Calculated properties

Compound, Symmetry, Case, Theory, Remark, Result, measured
RuVO₄, I4₁md, -, r²SCAN+U, -, magnetic moment per atom 0.18 μ_B/atom, -
CaSi₂P₂O₂, Fdd2, -, r2SCAN, -, mean atomic volume 17.5 Å^3/atom, -
Rb2CuFeCl6, Fm-3m, -, r²SCAN+U+rVV10, -, shear modulus of elasticity 16 GPa; Young modulus 43 GPa, -
Sr₈CaAu₆O₁₂, P-42₁c, -, r2SCAN, -, mean atomic volume 18.7 Å^3/atom, -
Ca₂MnAl₃ (20-25), R-3m, -, r2SCAN, -, work function φ 3.22 eV, -
Hf₂Nb₂Fe₄Ge₃Si₄, I4/mmm, -, r2SCAN, -, shear modulus of elasticity 112 GPa; Young modulus 276 GPa, -
X1-Sm₂SiO₅, -, -, r²SCANh, -, D_calc 6.43 g/cm^3; decomposition energy ΔE_d (compound minus competing phases) -53 meV atom⁻¹, density 6.36 g/cm³
MnCu, P4/mmm, -, r2SCAN, -, E_f -0.06 eV per atom, -
GdNbSiN₄, Ama2, -, r²SCAN+rVV10, the magnetic order is undecided, max. atomic moment 6.90 μ_B; magnetisation μ_0M 0.00 T; min(E_non-FM) − E_FM 0.0 meV per magnetic atom, -
Pb₂ScOsO₆, R3, -, HSE06, -, calculated E_g 2.43 eV, -
Hf₃O₅, C2, -, r2SCAN, -, mean atomic volume 12.3 Å^3/atom, -
Co₂VO₆, P-31m, -, r2SCAN, -, D_calc 5.63 g/cm^3; decomposition energy ΔE_d (compound minus competing phases) 82 meV atom⁻¹; cohesive energy per atom 5.09 eV per atom; DOS at the Fermi level 0.56 per eV per atom, -
Li5Fe2N4, I222, -, r2SCAN, -, magnetic moment per atom 0.00 μ_B/atom, -
K6OSe2, Cmce, (131) surface, r2SCAN, -, surface energy γ 0.20 J/m^2, -
MoBe₂C₂, P6₃/mmc, -, HSE06, -, calculated E_g 0.17 eV, -
BaMn2P2, I4/mmm, -, r²SCAN+rVV10, -, E_f -1.06 eV per atom, -